Calculations on hexagonal NbS in P6̄m2 with r²SCAN (remark: not checked against measurements) yield a ρ₀λ product along a (constant mean free path approximation) of 9.73 ×10⁻¹⁶ Ω m², a resistivity–mean free path product for transport along c, constant-λ approximation of 6.31 ×10⁻¹⁶ Ω m² and a direction-averaged ρ₀λ product (constant mean free path approximation) of 8.24 ×10⁻¹⁶ Ω m². Calculations on A15 Mo₃Ge in Pm3̄n (r²SCAN geometry) with LAK yield a ρλ at constant λ of 9.36 ×10⁻¹⁶ Ω m². Calculations on LiB in P63/mmc with TASK (remark: not checked against measurements; the lattice has imaginary phonons at 295 K in one or more functionals) yield a ρ₀λ product along a (constant mean free path approximation) of 72.4 ×10⁻¹⁶ Ω m², a resistivity–mean free path product for transport along c, constant-λ approximation of 6.78 ×10⁻¹⁶ Ω m² and a direction-averaged ρ₀λ product (constant mean free path approximation) of 17.1 ×10⁻¹⁶ Ω m². With r2SCAN + spin-orbit coupling, we obtain for Li3Au in Fm-3m (r2SCAN structure) (remark: the lattice has imaginary phonons at 295 K in one or more functionals) a ρλ at constant λ of 13.0 ×10⁻¹⁶ Ω m². With PBEsol, we obtain for hexagonal La₅RuPb₃ in P6₃/mcm (r²SCAN geometry) a ρ₀λ product along a (constant mean free path approximation) of 56.3 ×10⁻¹⁶ Ω m², a resistivity–mean free path product for transport along c, constant-λ approximation of 20.7 ×10⁻¹⁶ Ω m² and a ρ·λ (constant-MFP model, with ρ taken as 3/Tr σ) of 35.7 ×10⁻¹⁶ Ω m². With r2SCAN + spin-orbit coupling, we obtain for filled skutterudite LaPt₄Ge₁₂ (r²SCAN geometry) a ρλ at constant λ of 20.4 ×10⁻¹⁶ Ω m². Calculations on orthorhombic YPd₂Ge in Pnma (r²SCAN geometry, cell setting with c < b < a) with PBEsol yield a ρ₀λ product along a (constant mean free path approximation) of 33.7 ×10⁻¹⁶ Ω m², a (ρ₀λ)_b, constant mean free path of 22.4 ×10⁻¹⁶ Ω m², a resistivity–mean free path product for transport along c, constant-λ approximation of 47.3 ×10⁻¹⁶ Ω m² and a ρ·λ (constant-MFP model, with ρ taken as 3/Tr σ) of 31.4 ×10⁻¹⁶ Ω m². With LAK, we obtain for SrPtAs in P63/mmc (r2SCAN structure) a ρ₀λ product along a (constant mean free path approximation) of 10.8 ×10⁻¹⁶ Ω m², a resistivity–mean free path product for transport along c, constant-λ approximation of 95.7 ×10⁻¹⁶ Ω m² and a ρ·λ (constant-MFP model, with ρ taken as 3/Tr σ) of 15.3 ×10⁻¹⁶ Ω m². Calculations on trigonal BaGa₂H₂ in P3̄m1 (r²SCAN geometry) with r2SCAN + spin-orbit coupling (remark: its Fermi surface is small, so slight doping could change this greatly) yield a ρ₀λ product along a (constant mean free path approximation) of 169 ×10⁻¹⁶ Ω m², a resistivity–mean free path product for transport along c, constant-λ approximation of 235 ×10⁻¹⁶ Ω m² and a ρ·λ (constant-MFP model, with ρ taken as 3/Tr σ) of 186 ×10⁻¹⁶ Ω m². With HSE06, we obtain for hexagonal LuNiPb in P6̄2m (r²SCAN geometry) a ρ₀λ product along a (constant mean free path approximation) of 54.2 ×10⁻¹⁶ Ω m², a resistivity–mean free path product for transport along c, constant-λ approximation of 10.8 ×10⁻¹⁶ Ω m² and a ρ·λ (constant-MFP model, with ρ taken as 3/Tr σ) of 23.2 ×10⁻¹⁶ Ω m². Calculations on trigonal Cu₂Al₃ in P3̄m1 with r2SCAN + spin-orbit coupling (remark: not checked against measurements) yield a ρ₀λ product along a (constant mean free path approximation) of 13.4 ×10⁻¹⁶ Ω m², a resistivity–mean free path product for transport along c, constant-λ approximation of 15.4 ×10⁻¹⁶ Ω m² and a direction-averaged ρ₀λ product (constant mean free path approximation) of 14.0 ×10⁻¹⁶ Ω m². Calculations on hexagonal Hf₅NiSb₃ in P6₃/mcm (r²SCAN geometry) with r²SCAN yield a ρ₀λ product along a (constant mean free path approximation) of 32.5 ×10⁻¹⁶ Ω m², a resistivity–mean free path product for transport along c, constant-λ approximation of 9.81 ×10⁻¹⁶ Ω m² and a ρ·λ (constant-MFP model, with ρ taken as 3/Tr σ) of 18.4 ×10⁻¹⁶ Ω m². Calculations on half-Heusler MgCuSb (r²SCAN geometry) with HSE06 yield a ρλ at constant λ of 66.0 ×10⁻¹⁶ Ω m². Calculations on rhombohedral Ca₂Pd₃Ge in R3̄m with r²SCAN (remark: not checked against measurements) yield a ρ₀λ product along a (constant mean free path approximation) of 27.3 ×10⁻¹⁶ Ω m², a resistivity–mean free path product for transport along c, constant-λ approximation of 13.8 ×10⁻¹⁶ Ω m² and a direction-averaged ρ₀λ product (constant mean free path approximation) of 20.6 ×10⁻¹⁶ Ω m². Calculations on trigonal MoNiP₈ in P3̄1c (r²SCAN geometry) with r2SCAN + spin-orbit coupling yield a ρ₀λ product along a (constant mean free path approximation) of 103 ×10⁻¹⁶ Ω m², a resistivity–mean free path product for transport along c, constant-λ approximation of 60.0 ×10⁻¹⁶ Ω m² and a ρ·λ (constant-MFP model, with ρ taken as 3/Tr σ) of 83.0 ×10⁻¹⁶ Ω m². Calculations on hexagonal SrCo₂Al₉ in P6/mmm (r²SCAN geometry) with PBEsol yield a ρ₀λ product along a (constant mean free path approximation) of 41.8 ×10⁻¹⁶ Ω m², a resistivity–mean free path product for transport along c, constant-λ approximation of 23.2 ×10⁻¹⁶ Ω m² and a ρ·λ (constant-MFP model, with ρ taken as 3/Tr σ) of 33.0 ×10⁻¹⁶ Ω m².